Measurements on SiO2 (amorphous) find an electron affinity of 0.9 eV (298 K). Within HSEsol, the (110) surface plane of orthorhombic tridymite (silica) (space group C222₁, No. 20) (film thickness 13.2 Å) is found to have an EA of 4.55 eV.
A neutral N vacancy (next to 6 Sc) in Sc3InN4 (space group Pm-3m) (32-atom cell) was studied in DFT (PBE), where its computed energy of the lowest unoccupied state relative to the highest occupied state equals 0.000 eV.
the MgAgAs-type NiLuSb(110) surface (film thickness 4.4 Å) was studied in optB88-vdW, where its ionization potential (IP) equals 3.59 eV.
The point defect V_{Hf}⁰ (next to 5 C and 1 N) in Hf₂TiC₂N (space group I4mm, No. 107) (relative to the pure elements, supercell of 30 atoms) was studied in DFT (r2SCAN), where its defect formation enthalpy ΔHf equals 7.53 eV.